{"formula": "gaseous TiF4(OH2)", "case": "name: aquatetrafluorotitanium", "xc": "ωB97X-D3(BJ)", "widest F–Ti–O angle [degrees]": 175}